Simulation summary

We ran DFT-r2SCAN on YCu4Al8Si [I4/mmm, No. 139] and found that its interband contribution to ε_2 at 0.5 eV is 71, its interband contribution to ε_2 at 0.75 eV is 45, its interband contribution to ε_2 at 1 eV is 32, its interband contribution to ε_2 at 1.25 eV is 19, its interband contribution to ε_2 at 1.5 eV is 15 and its interband contribution to ε_2 at 2 eV is 16.